CsLi2P (space group Pmmn) by BSE on r2SCAN → linear dichroism of the P K edge 0.19 Mb, depth of the P K edge's first peak under the conduction band by the Bethe-Salpeter equation -2.9 eV
FeHf9Mo4 (space group P63/mmc) by r2SCAN → density 12.45 g/cm³, energy above competing phases 13 meV/atom, cohesive energy 6.12 eV/atom, states at Fermi level 0.98 per eV per atom
stannite Cu2Se4SiZn by r2SCAN → shear modulus 31 GPa, Young's modulus 82 GPa
Cl3OTb2 (space group C2/m) by Meep, on r2SCAN+rVV10 with the gap of HSE06 → wire-grid extinction ratio at 193 nm 5.3 dB, wire-grid transmittance at 193 nm 68 %
As2O9Pb2Ti (space group C2/c) by r2SCAN → magnetic moment 0.00 μB/atom
CeO4Sr2 (space group Pbam) by r2SCAN → bulk modulus 103 GPa
GeSiTe3 (space group P-31m) by r2SCAN+rVV10 → spin polarisation of the current, negative for the minority spin 0.00 %, root-mean-square Fermi velocity 4.05 10⁵ m/s, lowest plasma frequency of any direction 2.28 eV, resistivity times mean free path 32.6 10⁻¹⁶ Ω m², resistivity times mean free path, along the best axis 31.0 10⁻¹⁶ Ω m², resistivity times mean free path, along the worst axis 36.5 10⁻¹⁶ Ω m²
As2S5 (space group Fdd2) by r2SCAN → magnetic moment 0.00 μB/atom
ScRh4In3 (space group I4/mmm), (114) surface by r2SCAN+rVV10 → work function 4.54 eV
GaNOZn (space group Pmc21) by Boltzmann equation in r2SCAN → share of the lattice thermal conductivity that is tunnelling between modes at 300 K by the Boltzmann equation in r2SCAN 0.33 %, ratio of the best direction's lattice thermal conductivity to the worst's at 300 K by the Boltzmann equation in r2SCAN 1.33, lattice thermal conductivity in its worst direction at 300 K by the Boltzmann equation in r2SCAN 32.46 W/(m K), mean width of the phonons, as a share of their frequency, at 300 K by the Boltzmann equation in r2SCAN 0.94 %, mean lattice thermal conductivity at 300 K by the Boltzmann equation in r2SCAN 38.37 W/(m K), mean lattice thermal conductivity in r2SCAN at 300 K in grains of 20 nm 7.69 W/(m K)
CuHg2GaS4 (space group I-42m), temperature: 300 by r2SCAN → lattice thermal conductivity in its best direction at 300 K by the Boltzmann equation in r2SCAN 1.36 W/(m K), mean lattice thermal conductivity with one isotope of each element at 300 K by the Boltzmann equation in r2SCAN 1.16 W/(m K), share of the heat-carrying phonons' scattering that is by four-phonon collisions at 300 K by the Boltzmann equation in r2SCAN 33.1 %, free path beyond which half of the heat is carried at 300 K by the Boltzmann equation in r2SCAN 6.5 nm, lattice thermal conductivity along a at 300 K by the Boltzmann equation in r2SCAN 1.36 W/(m K), lattice thermal conductivity along b at 300 K by the Boltzmann equation in r2SCAN 1.36 W/(m K)
ullmannite-type BiIrSe by r2SCAN → density-of-states mass of the electrons 1.38 mₑ, density-of-states mass of the holes 2.22 mₑ, electrons' least distance to the next band, among the states near their edge 0.00 eV, electron mass in the lightest direction 0.36 mₑ, electron mass in the heaviest direction 0.36 mₑ, distance from the electrons' edge to the other spin's 0.00 eV